Calculated properties

At the ωB97M-V/C-PCM//B3LYP-D4 level, the wet-etch step in which F⁻ breaks the Si-N bond of SiF2-NH in ring SiF2NH(SiH2NH)3, a cluster representing silicon nitride, in water (3 added explicit waters, c(etchant) = 1 mol/L, along the associative path) (remark: this method missed its lab check) shows a G(TS3, Si-F forming) − G(separated reactants) at 25 °C of 55.8 kJ mol⁻¹, a Gibbs free energy change from the separated reactants to the fourth intermediate (an adduct) at 25 °C of 1.7 kJ mol⁻¹, a fourth transition-state free energy with respect to infinitely separated reactants (silicon–nitrogen bond cleavage, 25 °C) of 14.0 kJ mol⁻¹ and a relative free energy of the product complex (PC) at 25 °C, with the sum of the isolated reactants set to zero of -36.9 kJ mol⁻¹.